According to GGA-PBEsol, Ru5 cluster adsorbed on clean GaN(10-10) (unreacted on the surface) (remark: the same calculation in r2SCAN+rVV10 missed its lab check; a larger cell may hold a lower, longer shape; the program warned about an electronic state) has an energy of the heaped or upright form less the flat-lying form of 0.53 eV.
At the rev-vdW-DF2 level, the band of the Si-O stretch of OH bonded to Hf and Si (mixed with the torsion of OH bonded to Si; 2 modes per cell) at the reacting site before the step Hf-O-H* + InMe3 → Hf-O-InMe2* + CH4 (earlier: HfCl4 binds at O-H and loses Cl as HCl, then H2O replaces the grafted group's Cl with OH, releasing HCl (three times)) on hydroxylated (101) face of α-cristobalite SiO2 with 4.9 OH nm⁻² present as single silanols (1.6 nm² surface cell) (remark: not checked against measurements) shows an infrared intensity (per cell, field normal to the surface) of 29 km/mol.
According to r2SCAN molecular dynamics, the recoil ejection of AsCl from the surface of Cl-modified GaAs(110) (1.5 Cl nm⁻² added to the bare surface) (AsCl with 3 As-Ga bonds to the surface given 6.19 eV of translational energy straight out along the normal, its As starting 1.99 Å under the highest atom, single run in a 1.35 nm² cell at 0 K) has a magnetic moment within the AsCl's atomic spheres (at 16.25 fs) of 0.00 μB, a magnetic moment within the AsCl's atomic spheres (at 33.61 fs) of 0.00 μB, a magnetic moment within the AsCl's atomic spheres (at 52.86 fs) of 0.00 μB, a magnetic moment within the AsCl's atomic spheres (at 76.21 fs) of 0.00 μB, a magnetic moment within the AsCl's atomic spheres (at 107.47 fs) of 0.22 μB and a magnetic moment within the AsCl's atomic spheres (at 147.66 fs) of 0.74 μB.
At the RPBE ΔSCF on r2SCAN+rVV10 geometries level, a Si atom (in C2H6Si; bonded to 2 C, and to 3 Rh of the surface) of the adsorbed product of the step SiMe3* → SiMe2* + Me* (earlier: SiMe3(NMe2) dissociates at its bond to NMe2) on adsorbate-free Rh (111) facet (coverage 1.01 × 10¹⁴ cm⁻²) (remark: its lab check passed, but had no case like this; the product may have lower forms) shows a core-level Si 2p3/2 binding energy (from the Fermi level, calibrated to one measured line) of 99.17 eV.
According to HSE06, a Zr substitutional on Al next to a C substitutional on O in α-Al2O3 (R-3c) (global-minimum configuration found for each charge state) (remark: the supercell may bias an open shell's anisotropy; not checked against measurements) has a change in formation energy at a hydrostatic volume change of -1.5% (charge 0) of 380 meV, a change in formation energy at a hydrostatic volume change of +1.5% (charge 0) of -370 meV, a change in formation energy at -2% biaxial strain in the (001) plane (charge 0) of 870 meV, a change in formation energy at +2% biaxial strain in the (001) plane (charge 0) of -828 meV, a change in formation energy at -1% strain under uniaxial stress along [100] in the most favourable orientation (charge 0) of 138 meV and a change in formation energy at +1% strain under uniaxial stress along [100] in the most favourable orientation (charge 0) of -157 meV.
At the optB88-vdW on rev-vdW-DF2 geometries level, an ordered monolayer of the thiol C7H8S (R-SH → RS* + ½ H2, R = benzyl) on bare NiAl(110) surface (packing density 3.46 molecules/nm², 2 per supercell) (remark: not checked against measurements; noisy by about 0.05 eV) shows a work function of the uncoated surface of 4.88 eV.
At the HSE06 on r2SCAN geometries level, a Ga atom (bonded to 4 O; 3.85 Å from the defect) at an O vacancy (charge +2; the missing O was bonded to 4 Zn; nearest metals Zn at 2.4 Å, Zn at 2.8 Å, Zn at 3.0 Å, Zn at 3.1 Å and Ga at 3.6 Å) in amorphous InGaZnO_x (In/Ga/Zn molar ratio 1/3/6) (remark: such values missed their lab check; a learned potential made the glass; includes a lasting rearrangement of the glass) shows a quadrupole coupling C_Q of ⁷¹Ga of 26.8 MHz.
At the r2SCAN+rVV10 level, a surface Ru atom (bonded to 3 H and 9 Ru, and to Si of the adsorbate; 0.1 Å above the adsorbate-free surface's top heavy atom) beside intact adsorbed SiH3(NMe2) on H-covered Ru(0001) (θ = 1 ML, fcc sites) (coverage 0.99 × 10¹⁴ cm⁻²) shows a shortest bond length Ru-H of 1.86 Å, a longest bond length Ru-H of 1.93 Å, a shortest bond length Ru-Ru of 2.67 Å, a longest bond length Ru-Ru of 2.75 Å and a bond length Ru-Si (to the adsorbate) of 2.86 Å.
According to binary-encounter-Bethe (BEB) theory on G0W0 levels//ωB97X-D3(BJ), gaseous TiI (name: titanium monoiodide) (remark: not checked against measurements) has a total electron-impact ionization cross section at 8 eV of 0.175 Å², a total electron-impact ionization cross section at 10 eV of 1.04 Å², a total electron-impact ionization cross section at 12 eV of 2.71 Å², a total electron-impact ionization cross section at 15 eV of 4.84 Å², a total electron-impact ionization cross section at 20 eV of 7.25 Å² and a total electron-impact ionization cross section at 30 eV of 9.82 Å².
At the one-shot HSE06 on r2SCAN+rVV10 orbitals and geometries level, a slab model of the antipolar orthorhombic Pbca Hf0.5Zr0.5O2 (001) surface (free-standing, 6 cation layers) (10.0 × 5.2 × 5.1 Å indexing cell, Hf,Zr alternating planes, bare, 1 Sr_Hf with 1 V_O per 53 Å² cell, dopants in the sub-surface cation layer) (remark: not checked against measurements; includes a lasting rearrangement of the host) shows a solution energy (taking up rock-salt SrO and giving off monoclinic HfO2) of -0.597 eV per Sr.
At the r²SCAN level, an O atom (bonded to 1 Ga and 3 Zn; 2.87 Å from the defect) at an O vacancy holding one H (charge -1; as H on metal; the missing O was bonded to 2 Ga and 1 Zn; nearest metals Ga at 1.4 Å, Ga at 2.0 Å, Zn at 2.0 Å, Ga at 3.3 Å and Ga at 3.5 Å) in amorphous Ga-Zn oxide (Ga:Zn = 1:1) (remark: such values missed their lab check; a learned potential made the glass; metals trap two of the electrons; includes a lasting rearrangement of the glass) shows a quadrupole coupling C_Q of ¹⁷O of -3.67 MHz and a field-gradient asymmetry η of 0.30.
According to optB88-vdW//rev-vdW-DF2, adsorbed SiCl + adsorbed H → adsorbed HCl + adsorbed Si over Co(0001) (remark: the same calculation in rev-vdW-DF2 missed its lab check; the path's real top is probably higher; only an estimate, as no saddle converged) has an activation barrier from the separately adsorbed reactants of 1.87 eV.